Crystal	Case	Theory	Remark	Shortest bond length Ir-Ir [Å]	Longest bond length Ir-Ir [Å]	Bond length Ir-C (to the adsorbate) [Å]	Bond length Ir-Ni (to the adsorbate) [Å]
clean (111) surface of iridium	surface Ir atom (bonded to 9 Ir, and to C and Ni of the adsorbate; 0.2 Å above the adsorbate-free surface's top heavy atom; one of 2 alike) beside the adsorbed product of the step Ni(CO)4 → Ni(CO)3* + CO*, at a coverage of 0.98/nm²	r2SCAN+rVV10	the product may have lower forms	2.69	2.84	1.92	2.56